baddeleyite-type HfO2, Lu–vacancy defect pair (Lu(Hf)–Va(O)), O site with 3 Hf ligands, mean bond length 2.08 Å, net spin moment 0 μB when the charge is +1 and 1 μB when it is 0, metastable geometry at charge 0
functional: HSE06 hybrid DFT
remark: the host also self-traps holes; such barriers missed their lab check, and real ones can be far lower
classical barrier for hole capture at charge state 0 (configuration-coordinate diagram): 1.75 eV
Marcus-theory energy barrier to hole capture, initial charge 0: 1.34 eV

4H-SiC (P63mc), P on C's site next to Ti on Si's site, on the quasi-cubic site of C and the quasi-cubic site of Si, net spin 0 μB at charge +1 and 1 μB at charge 0
functional: HISS
remark: from an extrapolated curve; such barriers missed their lab check, and real ones can be far lower
classical electron capture barrier at charge +1 from the configuration coordinate diagram: 0.34 eV

monoclinic Ga2O3, N–H defect pair (N(O)–H(i)), O site with 3 Ga ligands, mean bond length 1.87 Å, net spin moment 1 μB when the charge is +1 and 0 μB when it is 0, metastable geometry at charge 0
functional: HISS
remark: one charge is never the lowest (negative U); the host also self-traps holes; such barriers missed their lab check, and real ones can be far lower
classical barrier for hole capture at charge state 0 (configuration-coordinate diagram): 1.10 eV
Marcus-theory energy barrier to hole capture, initial charge 0: 0.96 eV

wurtzite GaN (P63mc), S on N's site next to a vacancy of Ga, net spin 1 μB at charge -1 and 0 μB at charge -2
functional: DD-r2SCAN
remark: from an extrapolated curve; such barriers missed their lab check, and real ones can be far lower
classical barrier for hole capture at charge state -2 (configuration-coordinate diagram): 1.20 eV